First-principles data

compound & symmetry & system & theory & remark & total magnetic moment per atom [μB per atom] \\
\hline
tetragonal IrNdSi3 & I4mm & - & HSE06 & - & 0.60 \\
monoclinic CoFe2Se4(010) surface & C2/m & 3.5 Å film & PBEsol & doubtful & 0.35 \\
orthorhombic CoFe4 & Fmmm & - & HSE06 & - & 2.59 \\
orthorhombic O4TiV & Pmma & - & r²SCAN & - & 0.17 \\
Co3Ni3Cu & P63/m & - & r²SCAN+rVV10 & - & 1.14 \\
L12 CrPt3(111) surface & - & 8.9 Å film & r²SCAN & - & 0.85 \\
cubic AlFeRuTi(110) surface & F-43m & 4.2 Å film & PBEsol & - & 0.38 \\
HgTi & - & slab cut parallel to the (101) plane, about 14 Å thick & HSE06 & - & 0.64 \\
tetragonal BrCl5Rb2Ru & I4mm & - & HSE06 & - & 0.22 \\
Mn3CoSe4 & P-43m & - & HSE06 & not the ground state; doubtful & 1.50 \\
tetragonal Co2FePt & P4mm & - & HSE06 & - & 1.88 \\
tetragonal ErOs2Si2(100) surface & I4/mmm & 4.1 Å film & SCAN+rVV10 & - & 0.77 \\
rhombohedral KPrS2(11-20) surface & R-3m & 4.1 Å film & MS0 & - & 0.50 \\
orthorhombic Al3Co4Ni & Cmmm & - & PBEsol & - & 0.21 \\
IrNiSb2Sr & - & slab cut parallel to the (100) plane, about 11 Å thick (on the ordered crystal's own axes), with Co for the outermost Ir & r²SCAN & - & 0.12 \\
Ta2CrS6 & C2/m & - & r²SCAN & - & 0.28 \\